DFT results

The reaction SiMe3(NMe2) → SiMe3* + NMe2* (SiMe3(NMe2) = (dimethylamino)trimethylsilane) on TiC(100) (clean surface) (in-plane cell area 1.21 nm²) was studied in r2SCAN+rVV10 (remark: not checked against measurements), where its ΔE_rxn (separated reactants → adsorbed products, surface annealed) equals -1.10 eV.
A surface Si atom (bonded to 3 Si, and to C of the adsorbate; 0.3 Å below the adsorbate-free surface's top heavy atom; one of 2 alike) beside intact adsorbed C2H4 on bare (100)-oriented silicon surface with asymmetric dimers in a primitive (2×2) pattern (adsorbate coverage of 0.85 per nm²) was studied in HSE06 ΔSCF on r2SCAN+rVV10 geometries, where its Si 2p3/2 XPS binding energy referred to the vacuum level of the surface before adsorption and calibrated to a single measured peak equals 104.06 eV and its XPS chemical shift of Si 2p3/2 from the substrate component equals -0.23 eV.
Within optB88-vdW//r2SCAN+rVV10, the reaction AsH3 → AsH2* + H* (with the H going to the surface's N or O, opening one of the surface's Si-N bonds) on amorphous Si₂N₂O (1.7 NH₂/nm², 3.4 OH/nm², 3.4 NH/nm²) (in-plane cell area 1.18 nm²) (remark: not checked against measurements; its edge-sharing tetrahedra may be unusually reactive; one patch of a glass that a learned potential made; the slab has a lower form) is found to have a ΔE_rxn (separated reactants → adsorbed products, surface annealed) of -0.20 eV.
the reaction MoOI* → MoO* + I* on Si-terminated tetragonal MoSi2(112) was studied in rev-vdW-DF2 (remark: this method puts whole depositions too far uphill), where its reaction energy with each species adsorbed separately equals 0.27 eV.
Within LAK ΔSCF on r2SCAN geometries, a Zn atom (neighbours O at 1.91, 1.93 and 2.09 Å; H at 1.72 Å; nearest metal In at 3.16 Å; 1.72 Å from the defect) at an O vacancy holding one H (charge +1; as H on metal; the missing O was bonded to 2 In and 1 Zn; nearest metals Zn at 1.9 Å, In at 2.1 Å, In at 2.3 Å, Ga at 3.2 Å and Ga at 3.3 Å) in amorphous InGaZnO4 (cooled at 270 K/ps) (remark: not checked against measurements; a learned potential made the glass; without the cell's charged background, about 0.2 eV higher per unit of positive charge) is found to have a ΔBE(Zn 2p) relative to the Zn mean in the defect-free film of -0.11 eV.
non-polar orthorhombic (Pbcn) Hf0.5Zr0.5O2 with Sn on 6.25% of the cation sites and uncompensated vacancies on 1.56% of the O sites (stress-free, one quasi-random Hf15Zr15Sn2O63 cell) was studied in r2SCAN+rVV10, where its effective coordination number around O equals 2.9 and its mean bond length around O equals 2.086 Å.
gaseous InCl(StBu) (name: (tert-butanethiolato)chloroindium) was studied in ωB97M-V//ωB97X-D3(BJ) (remark: not checked against measurements), where its adiabatic IP equals 7.03 eV.
Within HSE06 on r2SCAN+rVV10 geometries, Ce-alloyed polar Pca2₁ Hf₀.₅Zr₀.₅O₂ with Ce on 6.25% of cation sites ((001) layer, -1% biaxial strain, one quasi-random Hf₁₅Zr₁₅Ce₂O₆₄ structure, lowest polarization-inversion path found with no constraint on the path, 32 formula units) is found to have a computed energy gap (at the transition state) of 4.13 eV.
Within ωB97X-D3(BJ), gaseous IrH2Cp is found to have a μ_tot of 3.31 D.
Within r2SCAN+rVV10 on rescaled rev-vdW-DF2 geometries, As replacing one Si atom in the outermost atomic layer of the Si-terminated (112) surface of tetragonal WSi₂ (remark: the same calculation in rev-vdW-DF2 missed its lab check on pure metals) is found to have a ΔE_sub (As from AsH₃(g) − 3/2 H₂(g), Si to Si(s)) of -1.27 eV and a segregation energy E_seg with respect to the same type of site at a depth of 4.4 Å (negative if this site is favoured) of -1.42 eV.
An N atom (bonded to 2 C and Mo) of intact adsorbed Mo(NMe2)4 on clean Ru(0001) surface (adsorbate coverage of 0.99 per nm²) was studied in PBEsol ΔSCF on r2SCAN+rVV10 geometries (remark: not checked against measurements; the hole is probably overscreened in this small cell; a charge-transfer final state, so the main line may lie higher), where its core-level N 1s binding-energy shift (relative to N bonded to 2 C and Mo in gaseous Mo(NMe2)4, after adding the adsorbate-free surface's work function) equals -0.13 eV.
Within ωB97M-V//PBE0-D3(BJ), the gas-phase reaction B(NEtMe)3 → BH(NEtMe)2 + MeN=CHMe (remark: not checked against measurements) is found to have a ΔH(298 K) of reaction of 139.7 kJ/mol, a reaction Gibbs free energy at 298 K and 1 bar of 81 kJ/mol, a reaction Gibbs free energy at 500 K and 1 bar of 40 kJ/mol and a reaction Gibbs free energy at 700 K and 1 bar of -1 kJ/mol.
one additional O atom incorporated in an amorphous W₂N matrix (in one cell, at the highest saddle of the easiest endless path, with nearby atoms W 1.92, W 1.94, W 2.19, W 2.23 Å away) was studied in r2SCAN (remark: a learned potential made the glass; no mode is imaginary here, as the unstable one also moves the host), where its ν_min of the three O modes (host fixed) equals 220 cm-1, its vibrational wavenumber of O in the frozen host (intermediate of three modes) equals 398 cm-1 and its highest of the three O vibrational frequencies with host atoms fixed equals 805 cm-1.
Within CCSD(T)//ωB97X-D3(BJ), the gas-phase dissociation SbCl3(NH3) → SbCl3 + NH3 (remark: not checked against measurements) is found to have a bond strength (BDE, 0 K) of 0.37 eV.
Within r2SCAN ΔSCF on HSE06 geometries, an O atom (bonded to 1 Ga at 1.89 Å, 2 Zn at 2.05 to 2.06 Å and 1 In at 2.29 Å; 2.5 Å from the defect's centre; 5.7 Å into the amorphous InGaZnO4 from the interface) at an O vacancy (charge 0; 6.4 Å into the amorphous InGaZnO4 from the interface) in a stack of Al₂O₃ on InGaZnO₄ (both amorphous) (remark: atoms' shifts narrowly missed their lab check; one small model of the interface) is found to have a defect-induced shift in the O 1s binding energy of the same atom of 0.24 eV.
Within r2SCAN+rVV10, the reaction [C5H4N]* + Mo(CO)6 → [C5H4N]Mo(CO)5* + CO at a full inhibitor layer of pyridine (bound by pyridine → C5H4N* + ½ H2; 4.6 per nm²) on bare Mo(110) (1.54 nm² cell) (remark: not checked against measurements) is found to have an E(adsorbed products) − E(separated reactants) of 0.92 eV and an E(separated products) − E(separated reactants) of 1.67 eV.
Within HSE06, polar orthorhombic HfO₂ (space group Pca2_1) with 12.5% of the cations replaced by Gd and 12.5% by Nb (stress-free, Hf₂₄Gd₄Nb₄O₆₄ SQS supercell, one configuration) (remark: not checked against measurements) is found to have a B_H of 161 GPa and a Hill-averaged shear modulus of 96 GPa.
Within PBE0-D3(BJ) on r2SCAN+rVV10 geometries, the reaction Hf-O + H2O → Hf-OH + H-O of one molecule with one Hf-O bond in amorphous-phase HfO₂ (for one representative 2.48 Å Hf–O bond, attacked Hf coordinated by 7 O, leaving O by 3 Hf, at 96° and 138° to the breaking bond) (remark: the same calculation in r2SCAN+rVV10 missed its lab check on reaction energies; a learned potential made the glass; other bonds change too; the search is unsure in glasses with a metal; includes a lasting rearrangement of the glass; the search may have missed a lower form) is found to have an overall reaction energy from the free gas molecule and guest-free glass to the product (negative if downhill) of -0.40 eV.
Within r2SCAN+rVV10, one HF molecule in amorphous phosphosilicate with a 1:8 phosphorus-to-silicon atom ratio (represented by Si₃₂P₄O₇₄) (bottleneck of one cell, ring = 6 Si + 2 P + 8 O, d(bottleneck center–nearest atom) = 2.18 Å in the unperturbed host, guest–host d_min = 1.66 Å for H···O) (remark: not checked against measurements; the glass is a bond-switching model) is found to have a permeation activation energy E_P (maximum along the most favorable pathway through the glass, measured from the free gas) of 0.09 eV, an overall diffusion barrier along the optimal minimum-energy path (MEP) through the glass, referenced to the lowest-energy site of 0.81 eV and a zero-point vibrational energy correction to the permeation barrier height of 0.08 eV.
Within harmonic transition-state theory on RPBE//rev-vdW-DF2, the decomposition of surface-bound CHCHCHCHCHO to surface-bound CHCHCHCHCO and hydrogen adatom on Co(0001) is found to have a log10 k_f(200 °C) in s⁻¹ of 10.3, a log10 k_f(300 °C) in s⁻¹ of 10.8, a log10 k_f(400 °C) in s⁻¹ of 11.2 and a log10 of the reverse rate constant in s⁻¹ at 300 °C, per site at unit coverages of 9.1.
Within r2SCAN+rVV10, a C atom (in a molecule with no bond to the surface; bonded to 3 F and C) of intact adsorbed CF3COOH on amorphous Al₂O₃ with 7.2 OH groups/nm² (adsorbate coverage of 0.90 per nm²) (remark: one small patch, and a learned potential made the glass; the surface is metastable, as it has a lower form; at best metastable, as a reacted form is lower) is found to have a minimum bond distance r_min(C–F) of 1.33 Å, a maximum bond distance r_max(C–F) of 1.35 Å, a C-C bond distance of 1.55 Å and a vertical position with respect to the top non-H surface atom prior to adsorption of 0.6 Å.
gaseous TaF4(NEt2) was studied in PBE0-D3(BJ), where its shortest Ta-F bond in the coordination sphere of the central atom equals 1.870 Å, its longest Ta-F bond length, centre to ligand equals 1.889 Å, its interatomic distance between the central tantalum atom and the nitrogen atom of the ligand equals 1.915 Å, its IAO charge on the central Ta equals 2.08 e and its Q_Bader of the central Ta equals 3.10 e.
Within HISS, N on O's site in amorphous In-Ga-Zn oxide (In:Ga:Zn = 3:1:1) (at an O site originally bonded to Ga at 2.00 Å, In at 2.19 Å, In at 2.32 Å, In at 2.34 Å, Fermi level at the conduction band minimum, against ½N2 and ½O2) (remark: a learned potential made the glass; not checked against measurements, and a related check on crystals missed; a single hole may be bound too weakly; one site in one model) is found to have a formation energy in charge state 0 of 5.17 eV.
Ta_4 on one layer of hexagonal BN (h-BN) (non-reacted adsorption configuration) was studied in PBEsol (remark: the same calculation in r2SCAN+rVV10 missed its lab check), where its energy of the heaped or upright form less the flat-lying form equals 0.13 eV.
Substitutional Sn on the Al site in cubic nickel monoaluminide in Pm-3m, #221 was studied in r2SCAN, where its Sn Bader charge equals 0.06 e, its local magnetic moment on Sn equals 0.0 μB, its defect relaxation volume equals 7.5 Å³, its closest Sn-Ni contact equals 2.56 Å and its closest Sn-Al contact equals 2.91 Å.
The reaction Al* + F* + H(Me2amd)(g) → Al(Me2amd)* + HF(g) (Me2amd = N,N'-dimethylacetamidinate) at the added Al atom (originally bonded to 5 F) on AlF₃/α-AlF₃(01-12) with one AlF₃ unit added (1.92 nm² slab cell) was studied in HSE06-D3(BJ)//r2SCAN+rVV10 (remark: not checked against measurements; a state may be metastable), where its energy of reaction for ligand uptake equals -0.02 eV.
Within RPBE ΔSCF on r2SCAN+rVV10 geometries, a surface Si atom (bonded to 4 Ni and Si, and to N of the adsorbate; 0.2 Å above the adsorbate-free surface's top heavy atom) beside intact adsorbed SiMe3(NMe2) on bare NiSi(010), in the setting Pnma, whose b is the shortest axis (coverage 0.89 per nm²) (remark: its lab check passed, but had no case like this; the thin slab distorts; the surface is metastable, as it has a lower form) is found to have an E_B(Si 2p3/2) (E_F = 0, calibrated to one experimental line) of 99.95 eV and a XPS chemical shift of Si 2p3/2 from the substrate component of 0.27 eV.
Within PBE0-D3(BJ)//ωB97X-D3(BJ), dissociative ionization of gaseous HfH₃(SH) to HfH₃⁺ + SH + 2e⁻ by electron impact (remark: not checked against measurements) is found to have a thermochemical threshold at 0 K of 11.63 eV.
Within a collision-limit estimate on r2SCAN-D4//PBE0-D3(BJ), the gas-phase reaction Zr(OH)2 → Zr(OH) + OH (remark: not checked against measurements; a ground state's spin is unsure) is found to have a log10 of the upper limit to the high-pressure-limit rate constant (s⁻¹) at 200 °C of -41.9, a log10 of the upper limit to the high-pressure-limit rate constant (s⁻¹) at 300 °C of -31.5 and a log10 of the upper limit to the high-pressure-limit rate constant (s⁻¹) at 400 °C of -24.3.
the reactant complex of the gas-phase oxidative addition Ir(MeCp) + CH3CH2I → Ir(C2H5)(MeCp)I (triplet state) was studied in PBE0-D3(BJ)//ωB97X-D3(BJ) (remark: not checked against measurements; strong spin-orbit coupling is left out), where its 298 K enthalpy referenced to the isolated reactants equals -150.4 kJ/mol.
Within RPBE//r2SCAN+rVV10, the reaction Zr* + 4 F* + 3 Hhfac(g) → Zr vacancy + ZrF(hfac)3(g) + 3 HF(g) at a top Zr atom (originally bonded to already come out onto the surface, 6.4 Å from its site, and has 6 F) on fluorinated (-111) surface of monoclinic ZrO₂ with 18.0 F atoms per nm² (with surface reconstruction, 1.33 nm² surface cell) (remark: r2SCAN+rVV10 missed its lab check on which materials etch; the surface has many rebuilt forms, and lower ones may exist; the surface is metastable, as it has a lower form) is found to have an overall reaction energy, normalised to the number of atoms removed of 1.79 eV.
Within optB86b-vdW, an R-type H-MoTe₂ homobilayer with AbA BcB registry (in-plane lattice strained -4% along both axes, site letters run upward, cations lowercase and anions uppercase) (remark: not checked against measurements) is found to have a potential step (top vacuum minus bottom vacuum) of -34.0 mV, an interlayer shear mode (SM) frequency for rigid layers of 14.7 cm-1, an interlayer breathing frequency ω_LB in the rigid-layer model of 23.8 cm-1, a valence-band splitting Δ_v(K) between the two highest bands of 41 meV and an interlayer electrostatic potential difference (top minus bottom, averaged over each layer's atoms) of -30.3 mV.